Calculated properties

Calculations on GaTi4C3 MAX phase with r²SCAN yield a shear modulus μ of 149 GPa and an E of 353 GPa.

Calculations on ScAuO2 (space group R-3m, No. 166) with r²SCAN+rVV10 yield a shear modulus μ of 43 GPa and an E of 118 GPa.

Calculations on Sr2Y3N4 (space group R-3m) with GGA-PBEsol yield a shear modulus μ of 26 GPa and an E of 69 GPa.

With r²SCAN, we obtain for Li3Pd (space group Fm-3m) a shear modulus μ of 14 GPa and an E of 37 GPa.